First-principles data

HSE06 on r²SCAN geometries gives an O atom (bonded to 1 In and 2 Ga at 1.89 to 2.14 Å) in a-InGaZnO₄ (cooling rate 270 K/ps) (quenched structure 6, no defects) (remark: such values missed their lab check; a learned potential made the glass) a ¹⁷O QCC (C_Q) of 5.61 MHz. ωB97M-V/C-PCM//B3LYP-D4 gives the aqueous-phase reaction between SiF₄ and H₃PO₄ giving SiF₃(OP(O)(OH)₂) and HF (undissociated solutes at 1 mol L⁻¹ in pure water, no explicit solvent molecules) (remark: checked against only a few measurements) a ΔrG(25 °C) of 34.5 kJ mol⁻¹. r2SCAN meta-GGA predicts that the Fᵢ-Sn_{Si} associate in α-quartz O₂Si (P3₂21, #154) (charge -1, atom: O with 1 Si at 1.59 Å and 1 Sn at 1.96 Å, 2.0 Å from the defect) has a ground-state Bader charge of O of -1.45 e and an O Bader charge variation ΔQ with respect to the perfect lattice of 0.17 e. optB88-vdW//rev-vdW-DF2 predicts that the reaction Rh(cod)(Cp)* + O* → Rh(cyclo[CH2CH2CHCHCH2CHCHCH])(Cp)* + OH* on Rh(211) (cod: 1,5-cyclooctadiene) (remark: this method puts whole depositions too far uphill) has a ΔE of reaction with adsorbates at infinite separation of -1.34 eV. ωB97M-V without VV10//ωB97X-D3(BJ) predicts that gaseous CuCp(N2) (name: (cyclopentadienyl)(dinitrogen)copper) (remark: not checked against measurements) has an electronic contribution to the mean static polarizability of 14.1 Å^3. scalar-relativistic r²SCAN predicts that the Al–Bi pair (neutral atoms, isolated) (for the lowest-energy unrestricted determinant found) has a ⟨S²⟩ at 0.6 Å of 0.00, a ⟨S²⟩ at 0.7 Å of 0.00, a ⟨S²⟩ at 0.8 Å of 0.00, a ⟨S²⟩ at 0.9 Å of 0.00, a ⟨S²⟩ at 1 Å of 0.00 and a ⟨S²⟩ at 1.1 Å of 0.00. r²SCAN-D4/SMD//B3LYP-D4 gives the aqueous cleavage of the Ge-H bond of GeH2(GeH3)-H (a cluster model of germanium) by F⁻ (3 further explicit waters, etchant at 1 mol/L, direct path with no adduct) (remark: this method missed its lab check; ωB97M-V's barriers for Ge and SiGe are far above those from measured etch rates) a largest free energy barrier at 25 °C measured from the reactants or any preceding minimum of 157.3 kJ mol⁻¹ and a lg(k/s⁻¹) per bond from Eyring theory at 25 °C and c(etchant) = 1 mol/L of -14.8. PBEsol + Boltzmann transport predicts that Pd₅Sr (P6/mmm, #191) (remark: the same calculation in r2SCAN missed its lab check) has a phonon-limited electrical resistivity along a at 673 K of 46.3 μΩ·cm, a ρph along the c axis at 673 K of 35.9 μΩ·cm and a phonon-limited electrical resistivity at 673 K, averaged over directions of 42.2 μΩ·cm. B3LYP-D4/C-PCM predicts that the transition state of the first step in aqueous-phase Si-O cleavage of the SiO₂ model compound Si(OH)F₂-OSi(OH)₃ by F⁻ (3 further explicit waters, etchant at 1 mol/L, associative path; at this point: Si-F forms) has a Si–O distance to the leaving group of 1.613 Å, an imaginary frequency (absolute value) of 201 cm^-1, a length of the forming Si–F bond of 2.259 Å and an angle of the bond being formed to the leaving-group bond of 83 degrees. transition-state theory on PBE0-D3(BJ) predicts that the gas-phase reaction AlBr3 + HF → AlFBr2 + HBr (remark: not checked against measurements; the saddle lies below the separated products; the reactants first form a complex; the barrier from the reactants' complex may be much higher) has a log10(k′/s⁻¹), with k′ the pseudo-first-order rate constant at 100 Pa co-reactant and 300 °C of 6.4 and a log10(k′/s⁻¹), with k′ the pseudo-first-order rate constant at 100 Pa co-reactant and 400 °C of 6.0. r²SCAN-D4//PBE0-D3(BJ) predicts that the gas-phase reaction MgCl(SMe) → MgCl + SMe (remark: not checked against measurements) has a BDE_298 of 291.9 kJ mol⁻¹. r²SCAN+rVV10 gives a surface Cu atom (bonded to 9 Cu, and to P of the adsorbate; 0.1 Å above the adsorbate-free surface's top heavy atom) beside reacted PCl3 (split into P (on Cu) and 3 × Cl (on Cu)) on bare Cu(111) (coverage 1.14 per nm²) (remark: other products may be lower) a shortest Cu–Cu bond length of 2.51 Å, an upper end of the Cu–Cu bond-length range of 2.59 Å and a r(Cu_surf–P_ads) of 2.34 Å. ωB97M-V//r²SCAN+rVV10 predicts that HfCl4 adsorbed on a full inhibitor layer of ethanol (bound by EtOH + OH* → C2H5O* + H2O; 5.9 per nm²) on a-HfO₂ with an OH site density of 6.7 sites/nm² (cell footprint 1.19 nm²) (remark: not checked against measurements; one patch of a glass that a learned potential made) has a molecular adsorption energy (negative if bound) of -0.64 eV. PBE0-D3(BJ) predicts that gaseous Ru(C6H6)(dmbd) (dmbd: 2,3-dimethylbutadiene) has a r_min(Ru–C), centre to ligand of 2.128 Å, a d_max(Ru-C), center to ligand of 2.222 Å, an IAO atomic charge at the Ru centre of 0.60 e and a net Bader charge on the Ru center of 0.64 e. HSE06 (relaxed in HSE06) gives an O vacancy holding one H in amorphous In-Ga-Zn oxide (In:Ga:Zn = 1:3:2) (remark: a learned potential made the glass; not checked against measurements) a site-to-site variation (standard deviation) of the reaction energy per H, vacancy (q = 0) filled from H₂ gas to give the filled vacancy (q = +1), Fermi level at CBM of 0.50 eV and a site-to-site variation (standard deviation) of the reaction energy per H, vacancy (q = +2) filled from H₂ gas to give the filled vacancy (q = +1), Fermi level at CBM of 0.58 eV. scalar-relativistic r²SCAN gives the Sr–Re pair (neutral atoms, isolated) (b = 0 trajectory on the lowest electronic state found, as a function of relative translational energy) (remark: not checked against measurements; lacks spin-orbit coupling, which matters here) a closest-approach distance at 1 eV of 2.057 Å, a closest-approach distance at 3 eV of 1.903 Å, a closest-approach distance at 10 eV of 1.675 Å, a closest-approach distance at 30 eV of 1.444 Å and a closest-approach distance at 100 eV of 1.179 Å. transition-state theory on r²SCAN+rVV10 gives a single Ru adatom on graphene under 3% of biaxial tension (remark: this method missed its lab check on barriers) an adatom hop rate per path along the easy diffusion direction at 25 °C of 470 s⁻¹, an adatom hop rate per path along the easy diffusion direction at 100 °C of 55000 s⁻¹, an adatom hop rate per path along the easy diffusion direction at 250 °C of 1.2e+07 s⁻¹ and an adatom hop rate per path along the easy diffusion direction at 400 °C of 2.5e+08 s⁻¹. DFT (PBEsol) predicts that Hf₂Pd (Fd3̄m, #227) (geometry optimized at the r²SCAN level) (remark: it has a gap, or nearly one, in some functional, so may be no metal) has a ρ₀λ product (constant mean free path approximation) of 17.1 ×10⁻¹⁶ Ω m². LAK on r²SCAN geometries predicts that an H atom (neighbours Ga at 1.63 Å (which has 3 O), Ga at 1.79 Å (4 O); nearest O at 2.41 and 2.48 Å) at an O vacancy holding one H (charge -1; as H on metal; the missing O was bonded to 2 Ga and 1 Zn; nearest metals Ga at 1.7 Å, Ga at 1.9 Å, Zn at 2.4 Å, Ga at 2.6 Å and Ga at 3.7 Å) in amorphous In-Ga-Zn-O (In:Ga:Zn = 2:1:1) (remark: such values missed their lab check, which had only other elements; a learned potential made the glass; the structure isn't a minimum in HSE06; metals trap two of the electrons, and in HSE06 such forms are almost never as stable as charge +1) has a ²H C_Q of 0.096 MHz and an EFG tensor asymmetry of 0.06. B3LYP-D4/C-PCM predicts that the second transition state in the aqueous cleavage of the Si-Si bond of SiH(OH)-Si on an edge of a ten-atom cage cut from silicon and capped with H, as on a (100) face (a cluster model of silicon) by water (3 further explicit waters, in pure water, direct path with no adduct; at this point: 2 H transfers) has a r(Si–Si_leaving) of 4.163 Å and an imaginary frequency (absolute value) of 1080 cm^-1. r2SCAN meta-GGA gives an O atom (bonded to 2 In and 2 Zn; 2.92 Å from the defect) at an O vacancy holding two H (charge +2; as one H on metal and a hydroxyl; the missing O was bonded to 3 In and 1 Zn; nearest metals Zn at 2.1 Å, In at 2.1 Å, In at 2.2 Å, In at 2.7 Å and Zn at 2.8 Å) in amorphous indium zinc oxide with an atomic In:Zn ratio of 1:3 (remark: such values missed their lab check; a learned potential made the glass) a ¹⁷O QCC (C_Q) of 3.02 MHz and an EFG tensor asymmetry of 0.84. rev-vdW-DF2//r²SCAN+rVV10 gives the etch step (*Si)3Si• + CF3I(g) → (*Si)3SiI + CF3(g) (the dangling bond taking I from CF3I) on F-terminated Si(111) with one F per top-layer Si atom (simulation cell with a 1.15 nm² cross-section parallel to the surface) (remark: not checked against measurements) an adsorption energy before reaction (negative if bound) of -0.38 eV, a ΔE_rxn (separated reactants → separated products) of -0.51 eV, an energy of reaction from the isolated reactants to the adsorbed products, without desorption of -0.63 eV and a product desorption energy of 0.12 eV. DD-PBE0 gives oxygen vacancy in amorphous Ga–Zn–O (Ga:Zn = 1:1) (Fermi energy at EC, chemical potential set by ½O₂) (remark: a learned potential made the glass; not checked against measurements) a SD over samples of E_f,min + Em,LR, q = +2 of 0.22 eV. r²SCAN+rVV10 predicts that In on B's site in h-BN (P63/mmc) (remark: this charge state isn't settled) has a Bader charge of the In atom in charge state +2 of 1.73 e.